Simulation summary

With r²SCAN with a full core hole, we obtain for an O atom (neighbours Ga at 1.83 Å (which has 4 O), Zn at 1.88 Å (4 O), Zn at 1.90 Å (5 O)) in reduced-density amorphous InGaZnO4 (ρ = 5.53 g cm⁻³) (sample 4, generated by quenching, no defect introduced, smeared by 1 eV, energy axis anchored to the peak position measured for ZnO) (remark: such values missed their lab check; a learned potential made the glass) an E_onset (O K-edge, σ = 0.25 Mb) of 532.27 eV, an O K-edge XAS centroid (528–548 eV) of 538.95 eV, an O K-edge NEXAFS peak position (1st of 3) of 535.2 eV, an energy of the 2nd of 3 peaks in the O K-edge XANES of 543.5 eV and an E_peak (O K-edge absorption, peak 3 of 3) of 546.0 eV.